DFT results

Within DFT-HSE06, Fe2RuOsP8 (C2/m) ([001] axis strained uniaxially by +2%) is found to have a lowest optical phonon at the zone centre (negative if imaginary) of 122.2 cm⁻¹.
Within DFT-HSE06, YFe2Ga2C (P4/mmm) (-1.5% biaxial strain in the (001) plane) is found to have a lowest optical phonon at the zone centre (negative if imaginary) of 131.1 cm⁻¹.
La2Rh4ZnGe3 (P-4m2) was studied in DFT-r2SCAN, where its lowest optical phonon at the zone centre (negative if imaginary) equals 63.30 cm⁻¹.
ZrKSbO5 (C2/c) (constrained to the KZrPO5 lattice) was studied in DFT-r2SCAN, where its lowest optical phonon at the zone centre (negative if imaginary) equals -50.46 cm⁻¹, its mean electronic relative permittivity equals 3.731 and its long-wavelength refractive index (mean over directions) equals 1.932.
ordered Hf0.25Zr0.75VGe (I4mm) was studied in PET-MAD-S 1.6 (machine-learned potential), where its lowest optical phonon at the zone centre (negative if imaginary) equals 89.47 cm⁻¹.
CdSn5Se6 (C2/m) was studied in DFT-PBEsol, where its lowest optical phonon at the zone centre (negative if imaginary) equals 40.37 cm⁻¹.
Within DFT-PBEsol, GaSiCN (P3m1) is found to have a lowest optical phonon at the zone centre (negative if imaginary) of 193.1 cm⁻¹, a mean electronic relative permittivity of 6.317, a mean linear thermal expansion coefficient at 300 K of 3.117 10⁻⁶/K, a thermal expansion coefficient across the c axis at 300 K of 3.142 10⁻⁶/K, a thermal expansion coefficient along the c axis at 300 K of 3.067 10⁻⁶/K and a mean Grüneisen parameter at 300 K of 0.798.
Within DFT-PBEsol, Li3ClI2 (Imm2) is found to have a lowest optical phonon at the zone centre (negative if imaginary) of 41.70 cm⁻¹, a mean electronic relative permittivity of 3.138 and a long-wavelength refractive index (mean over directions) of 1.771.
C40 tantalum disilicide (P6422) was studied in DFT-PBEsol, where its lowest optical phonon at the zone centre (negative if imaginary) equals 107.3 cm⁻¹.
Within AM05, BiFeLa3 (R3m) is found to have a lowest optical phonon at the zone centre (negative if imaginary) of 54.26 cm⁻¹.
Within DFT-r2SCAN, Au4V (I4/mmm) ((001) biaxial strain, ε_∥ = +3%, ε_⊥ = 0) is found to have a lowest optical phonon at the zone centre (negative if imaginary) of 33.11 cm⁻¹.
Within PET-OMAD-S (machine-learned potential), Ga2Al2BSb5 (R3m) is found to have a lowest optical phonon at the zone centre (negative if imaginary) of 32.53 cm⁻¹.
Within DFT-PBEsol, Sn2Hf (Cmcm) is found to have a lowest optical phonon at the zone centre (negative if imaginary) of 60.54 cm⁻¹.
Within HISS, AgAuCaBa (F-43m) is found to have a lowest optical phonon at the zone centre (negative if imaginary) of 38.20 cm⁻¹.
Cs3ClBr2 (P-3m1) was studied in DFT-HSE06, where its lowest optical phonon at the zone centre (negative if imaginary) equals 35.26 cm⁻¹.
ordered InP0.2As0.8 (I-4m2) ((001) in-plane biaxial strain of +1.2%) was studied in DFT-r2SCAN, where its lowest optical phonon at the zone centre (negative if imaginary) equals 45.90 cm⁻¹.
Within DFT-HSE06, CuGeSbTe (R3m) is found to have a lowest optical phonon at the zone centre (negative if imaginary) of 42.67 cm⁻¹.
Within DFT-PBEsol, K3WO3F3 (R3) is found to have a lowest optical phonon at the zone centre (negative if imaginary) of 79.52 cm⁻¹, a mean electronic relative permittivity of 2.460, a long-wavelength refractive index (mean over directions) of 1.569 and a birefringence (extraordinary less ordinary index) of -0.069.
In2Al5As6Sb (R3m) was studied in DFT-r2SCAN, where its lowest optical phonon at the zone centre (negative if imaginary) equals 28.29 cm⁻¹.
PdNb6W (I4/mmm) was studied in DFT-HSE06, where its lowest optical phonon at the zone centre (negative if imaginary) equals 120.0 cm⁻¹.
WRu3Si4 (R3) (+1.5% shear strain between [11-20] and [1-100]) was studied in PET-MAD-S 1.6 (machine-learned potential), where its lowest optical phonon at the zone centre (negative if imaginary) equals 110.2 cm⁻¹.
SrK2SiO4 (I-42m) was studied in SOGGA11, where its lowest optical phonon at the zone centre (negative if imaginary) equals 34.18 cm⁻¹.
Within HSEsol, TiCu2Ge (P4/mmm) is found to have a lowest optical phonon at the zone centre (negative if imaginary) of 107.3 cm⁻¹.
Within DFT-PBEsol, MnP-type PtGe (Pnma) (-3% biaxial strain in the (001) plane) is found to have a lowest optical phonon at the zone centre (negative if imaginary) of 62.64 cm⁻¹.